DFT results

When an O atom (bonded to 3 In at 2.07 to 2.13 Å) in amorphous InGaZnO_x (In/Ga/Zn molar ratio 1/1/2) (defect-free, melt-quenched sample 2) is calculated with HSE06 on r2SCAN geometries (remark: such values missed their lab check; a learned potential made the glass), the NQCC C_Q for ¹⁷O is 2.92 MHz.
When an O atom (bonded to 1 In and 3 Zn; 2.83 Å from the defect) at an O vacancy (charge 0; the missing O was bonded to 2 In and 1 Zn; nearest metals Zn at 1.7 Å, In at 1.9 Å, In at 2.1 Å, In at 3.3 Å and Zn at 3.5 Å) in amorphous In-Ga-Zn oxide (In:Ga:Zn = 2:1:3) is calculated with HSE06 on r2SCAN geometries (remark: such values missed their lab check; a learned potential made the glass; it may ionize in a larger cell), the NQCC C_Q for ¹⁷O is 1.93 MHz.
When an O atom (bonded to 2 In, 1 Ga and 1 Zn; 2.58 Å from the defect) at interstitial H (charge -1; as H on metal; nearest metals Zn at 1.7 Å, In at 2.1 Å, Ga at 2.2 Å, In at 3.2 Å and In at 3.7 Å) in amorphous InGaZnO_x (In/Ga/Zn molar ratio 4/1/1) is calculated with DFT-r2SCAN (remark: such values missed their lab check; a learned potential made the glass; usually not the lowest form at this charge; includes a lasting rearrangement of the glass), the NQCC C_Q for ¹⁷O is -3.27 MHz and the asymmetry parameter η of the electric field gradient tensor is 0.34.
When an O atom (bonded to 2 In and 2 Zn; to 2 In and 1 Zn without the defect; 2.98 Å from the defect) at an O vacancy holding one H (charge -1; as H on metal; the missing O was bonded to 1 In, 1 Ga and 2 Zn; nearest metals Ga at 1.2 Å, Ga at 1.7 Å, Ga at 2.8 Å, Zn at 3.0 Å and In at 3.3 Å) in melt-quenched amorphous InGaZnO4 (quench rate 3 K/ps) is calculated with DFT-r2SCAN (remark: such values missed their lab check; a learned potential made the glass; it may ionize in a larger cell; metals trap two of the electrons, and in HSE06 such forms are almost never as stable as charge +1), the NQCC C_Q for ¹⁷O is 2.74 MHz and the asymmetry parameter η of the electric field gradient tensor is 0.57.
We ran HSE06 on r2SCAN geometries on an O atom (bonded to 2 Ga and 2 Zn at 1.87 to 2.28 Å) in amorphous In-Ga-Zn oxide (In:Ga:Zn = 2:3:1) (defect-free, quenched sample 1) (remark: such values missed their lab check; a learned potential made the glass) and found that its NQCC C_Q for ¹⁷O is 3.78 MHz.
We ran r2SCAN with semicore states on an O atom (bonded to 3 In and 1 Zn at 1.98 to 2.17 Å) in amorphous InGaZnO_x (In/Ga/Zn molar ratio 3/1/2) (defect-free, melt-quenched sample 6) (remark: such values missed their lab check; a learned potential made the glass) and found that its NQCC C_Q for ¹⁷O is 1.05 MHz.
We ran LAK on r2SCAN geometries on an O atom (bonded to 1 In and 3 Zn; 3.58 Å from the defect) at an O vacancy (charge +2; the missing O was bonded to 4 Zn; nearest metals Zn at 2.4 Å, Zn at 2.5 Å, Zn at 2.5 Å, Zn at 2.6 Å and Zn at 2.8 Å) in amorphous oxide of In and Zn in the atomic ratio 1:3 (remark: such values missed their lab check; a learned potential made the glass) and found that its NQCC C_Q for ¹⁷O is 2.88 MHz.
We ran HSE06 on r2SCAN geometries on an O atom (neighbours Ga at 1.93 Å (which has 4 O), Ga at 2.02 Å (4 O), Zn at 2.07 Å (5 O), In at 2.30 Å (5 O); 2.9 Å from the defect) at an O vacancy (charge +2; the missing O was bonded to 2 Ga and 1 Zn; nearest metals Zn at 2.2 Å, Ga at 2.3 Å, Ga at 2.6 Å, Zn at 3.3 Å and Zn at 3.5 Å) in amorphous InGaZnO_x (In/Ga/Zn molar ratio 1/2/1) (remark: such values missed their lab check; a learned potential made the glass) and found that its NQCC C_Q for ¹⁷O is 3.55 MHz and its asymmetry parameter η of the electric field gradient tensor is 0.40.
We ran LAK on r2SCAN geometries on an O atom (bonded to 3 In; to 3 In and 1 Zn without the defect; 3.49 Å from the defect) at interstitial H (charge -1; as H on metal; nearest metals In at 1.8 Å, In at 1.8 Å, In at 3.2 Å, In at 3.3 Å and In at 3.5 Å) in amorphous InGaZnO_x (In/Ga/Zn molar ratio 10/1/1) (remark: such values missed their lab check; a learned potential made the glass; usually not the lowest form at this charge; includes a lasting rearrangement of the glass) and found that its NQCC C_Q for ¹⁷O is 2.40 MHz.
When an O atom (bonded to 4 Zn; 3.46 Å from the defect) at an O vacancy (charge +2; the missing O was bonded to 2 In and 2 Zn; nearest metals In at 1.8 Å, Zn at 2.2 Å, Zn at 2.5 Å, In at 2.9 Å and Zn at 3.2 Å) in amorphous oxide of In and Zn in the atomic ratio 1:5 is calculated with LAK on r2SCAN geometries (remark: such values missed their lab check; a learned potential made the glass), the NQCC C_Q for ¹⁷O is -2.90 MHz.
We ran LAK on r2SCAN geometries on an O atom (bonded to 3 Ga; to 2 Ga without the defect; 2.97 Å from the defect) at an O vacancy (charge 0; the missing O was bonded to 3 Ga; nearest metals Ga at 1.4 Å, Ga at 1.5 Å, Ga at 2.1 Å, Ga at 3.2 Å and Ga at 3.3 Å) in amorphous oxide of Ga and Zn in the atomic ratio 5:1 (remark: such values missed their lab check; a learned potential made the glass) and found that its NQCC C_Q for ¹⁷O is 5.75 MHz.
When an O atom (bonded to 2 Ga and 2 Zn; 2.92 Å from the defect) at an O vacancy holding two H (charge +2; as one H on metal and a hydroxyl; the missing O was bonded to 1 In, 1 Ga and 2 Zn; nearest metals Ga at 1.7 Å, Zn at 2.1 Å, Zn at 2.3 Å, In at 2.8 Å and Ga at 3.5 Å) in amorphous InGaZnO_x (In/Ga/Zn molar ratio 1/3/2) is calculated with LAK on r2SCAN geometries (remark: such values missed their lab check; a learned potential made the glass), the NQCC C_Q for ¹⁷O is 2.72 MHz.
When an O atom (bonded to 3 Ga at 1.82 to 1.91 Å) in amorphous InGaZnO_x (In/Ga/Zn molar ratio 2/2/1) (defect-free, melt-quenched sample 5) is calculated with DFT-r2SCAN (remark: such values missed their lab check; a learned potential made the glass; the sign means little, as η is near 1), the NQCC C_Q for ¹⁷O is -2.58 MHz and the asymmetry parameter η of the electric field gradient tensor is 0.94.
We ran HSE06 on r2SCAN geometries on an O atom (bonded to 2 In and 2 Zn at 1.94 to 2.36 Å) in amorphous In-Zn oxide (In:Zn = 1:2) (defect-free, quenched sample 2) (remark: such values missed their lab check; a learned potential made the glass) and found that its NQCC C_Q for ¹⁷O is -3.05 MHz.
When an O atom (bonded to 1 In and 3 Zn; 3.04 Å from the defect) at an O vacancy holding two H (charge +2; as one H on metal and a hydroxyl; the missing O was bonded to 1 In, 1 Ga and 1 Zn; nearest metals Zn at 1.7 Å, Ga at 2.0 Å, In at 2.8 Å, Zn at 3.3 Å and Zn at 3.3 Å) in amorphous InGaZnO_x (In/Ga/Zn molar ratio 5/1/6) is calculated with DFT-r2SCAN (remark: such values missed their lab check; a learned potential made the glass), the NQCC C_Q for ¹⁷O is 1.27 MHz and the asymmetry parameter η of the electric field gradient tensor is 0.47.
When an O atom (bonded to 2 In and 1 Ga at 1.84 to 2.21 Å) (the lower in coupling of 2 such) in amorphous In-Ga oxide (In:Ga = 1:2) (defect-free, quenched sample 2) is calculated with DFT-r2SCAN (remark: such values missed their lab check; a learned potential made the glass), the NQCC C_Q for ¹⁷O is 4.67 MHz and the asymmetry parameter η of the electric field gradient tensor is 0.48.
We ran HSE06 on r2SCAN geometries on an O atom (bonded to 3 Ga; 2.20 Å from the defect) at interstitial H (charge +1; as a hydroxyl; nearest metals Ga at 2.5 Å, Ga at 2.6 Å, Ga at 2.6 Å, Ga at 3.2 Å and Ga at 3.3 Å) in amorphous Ga2O3 (remark: such values missed their lab check; a learned potential made the glass) and found that its NQCC C_Q for ¹⁷O is 4.90 MHz.
When an O atom (bonded to 2 In and 1 Zn; to 3 In and 1 Zn without the defect; 2.09 Å from the defect) at an O vacancy (charge +2; the missing O was bonded to 3 In and 1 Zn; nearest metals In at 2.1 Å, Zn at 2.5 Å, In at 2.6 Å, In at 2.6 Å and In at 3.5 Å) in amorphous oxide of In and Zn in the atomic ratio 1:1 is calculated with DFT-r2SCAN (remark: such values missed their lab check; a learned potential made the glass; includes a lasting rearrangement of the glass), the NQCC C_Q for ¹⁷O is 4.63 MHz and the asymmetry parameter η of the electric field gradient tensor is 0.25.
When an O atom (bonded to 2 In, 1 Ga and 1 Zn; 3.89 Å from the defect) at interstitial H (charge +1; as a hydroxyl; nearest metals In at 2.4 Å, In at 2.5 Å, In at 2.6 Å, Ga at 3.1 Å and In at 3.1 Å) in amorphous InGaZnO_x (In/Ga/Zn molar ratio 3/1/1) is calculated with DFT-r2SCAN (remark: such values missed their lab check; a learned potential made the glass; the sign means little, as η is near 1), the NQCC C_Q for ¹⁷O is -1.75 MHz and the asymmetry parameter η of the electric field gradient tensor is 0.90.
When an O atom (bonded to 3 In; 3.38 Å from the defect) at an O vacancy (charge +2; the missing O was bonded to 4 In; nearest metals In at 2.4 Å, In at 2.5 Å, In at 2.6 Å, In at 3.1 Å and In at 3.2 Å) in amorphous In-Ga oxide (In:Ga = 3:1) is calculated with DFT-r2SCAN (remark: such values missed their lab check; a learned potential made the glass; includes a lasting rearrangement of the glass), the NQCC C_Q for ¹⁷O is 5.17 MHz and the asymmetry parameter η of the electric field gradient tensor is 0.47.
When an O atom (of a hydroxyl; neighbours Ga at 1.90 Å (which has 4 O), In at 2.21 Å (6 O); H at 0.976 Å; 0.98 Å from the defect) at interstitial H (charge +1; as a hydroxyl; nearest metals Ga at 2.4 Å, Ga at 2.7 Å, In at 2.8 Å, Ga at 3.1 Å and Ga at 3.4 Å) in amorphous InGaZnO_x (In/Ga/Zn molar ratio 3/2/1) is calculated with HSE06 on r2SCAN geometries (remark: such values missed their lab check; a learned potential made the glass), the NQCC C_Q for ¹⁷O is 7.24 MHz and the asymmetry parameter η of the electric field gradient tensor is 0.68.
We ran DFT-r2SCAN on an O atom (bonded to 1 Ga and 3 Zn; 3.55 Å from the defect) at interstitial H (charge -1; as H on metal; nearest metals Ga at 1.6 Å, Ga at 2.3 Å, Zn at 2.6 Å, Zn at 3.1 Å and Zn at 3.3 Å) in amorphous InGaZnO_x (In/Ga/Zn molar ratio 1/3/6) (remark: such values missed their lab check; a learned potential made the glass; usually not the lowest form at this charge) and found that its NQCC C_Q for ¹⁷O is 1.33 MHz and its asymmetry parameter η of the electric field gradient tensor is 0.55.
When an O atom (bonded to 1 In and 2 Ga at 1.85 to 2.08 Å) in amorphous InGaZnO_x (In/Ga/Zn molar ratio 4/2/3) (defect-free, melt-quenched sample 4) is calculated with LAK on r2SCAN geometries (remark: such values missed their lab check; a learned potential made the glass), the NQCC C_Q for ¹⁷O is 6.18 MHz.
When an O atom (bonded to 4 In at 2.11 to 2.38 Å) in amorphous InGaZnO_x (In/Ga/Zn molar ratio 5/1/3) (defect-free, melt-quenched sample 2) is calculated with r2SCAN with semicore states (remark: such values missed their lab check; a learned potential made the glass), the NQCC C_Q for ¹⁷O is 3.04 MHz.
We ran LAK on r2SCAN geometries on an O atom (bonded to 3 In and 1 Ga; 2.35 Å from the defect) at an O vacancy (charge +2; the missing O was bonded to 3 In and 1 Ga; nearest metals In at 2.1 Å, Ga at 2.1 Å, In at 2.4 Å, In at 2.7 Å and Ga at 3.1 Å) in amorphous oxide of In and Ga in the atomic ratio 2:1 (remark: such values missed their lab check; a learned potential made the glass) and found that its NQCC C_Q for ¹⁷O is -3.06 MHz.